amorphous In-Zn-O with In:Zn = 1:1, O atom (bonded to 2 In and 2 Zn; 3.20 Å from the defect) at an O vacancy with one H 4.1 Å away (charge -1; as H on metal; the missing O was bonded to 2 In and 2 Zn; the metals nearest to the vacant site are Zn at 1.6 Å, In at 1.8 Å, In at 2.5 Å, In at 3.1 Å and Zn at 3.3 Å); LAK on r2SCAN geometries (remark: such values missed their lab check; a learned potential made the glass; metals trap two of the electrons, and in HSE06 such forms are almost never as stable as charge +1); quadrupole coupling C_Q of ¹⁷O: 1.48 MHz
amorphous 1:3:6 indium-gallium-zinc oxide, O atom (bonded to 1 In, 2 Ga and 1 Zn at 1.88 to 2.23 Å), defect-free, quenched sample 6; r2SCAN with semicore states (remark: such values missed their lab check; a learned potential made the glass); quadrupole coupling C_Q of ¹⁷O: -1.63 MHz
amorphous In2O3, O atom (bonded to 4 In; 3.60 Å from the defect) at two interstitial H from a split H2 (charge 0; as one H on metal and a hydroxyl; the metals nearest to either H are In at 1.7 Å, In at 2.7 Å, In at 2.8 Å, In at 2.9 Å and In at 3.2 Å); r²SCAN (remark: such values missed their lab check; a learned potential made the glass; includes a lasting rearrangement of the glass); quadrupole coupling C_Q of ¹⁷O: -2.95 MHz; field-gradient asymmetry η: 0.62
amorphous 3:1:2 indium-gallium-zinc oxide, O atom (bonded to 1 In, 1 Ga and 1 Zn; 3.88 Å from the defect) at an O vacancy (charge +2; the missing O was bonded to 3 In; nearest metals In at 2.5 Å, In at 2.6 Å, In at 3.0 Å, Zn at 3.2 Å and Zn at 3.4 Å); r²SCAN (remark: such values missed their lab check; a learned potential made the glass); quadrupole coupling C_Q of ¹⁷O: 3.71 MHz; field-gradient asymmetry η: 0.83